Calculated properties

C16H16FN3O4 (P-1) | r2SCAN+rVV10 | enthalpy of formation: -0.3 eV/atom
Ca2Pt4Al3Si (P-4m2) | DFT (r2SCAN) | enthalpy of formation: -1.1 eV/atom
Na3PaNp2S6 (C2/m) | DFT (r2SCAN) | density of states at the Fermi level: 0.41 per eV per atom
Mg30MnCrO32 (P4/mmm) | r2SCAN+U | valence band effective density of states Nv at 300 K: 5.5e+20 cm^-3 | separation of the two highest valence bands in the VBM spin channel: 1.73 eV
Ti3PdC (I4/mcm) | DFT (r2SCAN) | Bader partial charge averaged over Ti sites: 1.46 e | Bader partial charge averaged over Pd sites: -2.15 e | Bader partial charge averaged over C sites: -2.24 e
Na3NiGa2O6 (C2/m) | r2SCAN+U | O 2p orbital occupancy per atom: 5.1 | occupied O 2p band centre relative to the VBM: -2.68 eV
Na2MnNpCl8 (P2/m) | r2SCAN+U+rVV10 | mh* (∥ b): 1.2 m_0 | effective mass of holes in the [101] direction: 1.4 m_0
LaRhSi2 (R-3m) | DFT (r2SCAN) | CIELAB lightness L*: 69 | a*: 3 | yellowness (b*): -2 | CIELAB chroma: 4
Fe6Ga2B (P-62m) | DFT (r2SCAN) | elastic constant C11: 253 GPa | elastic constant C12: 118 GPa | elastic constant C13: 118 GPa | elastic constant C33: 233 GPa | elastic constant C44: 103 GPa
HfFeIrGa (F-43m) | DFT (r2SCAN) | incompressibility: 189 GPa
Ti3Co5P4 (Pm) | DFT (r2SCAN) | enthalpy of formation: -0.9 eV/atom
K3CdPu2O9 (Cm) | r2SCAN+U | opposite-spin valence band edge below the VBM: 0.59 eV | energy separation between the spin-up and spin-down conduction band minima: 0.23 eV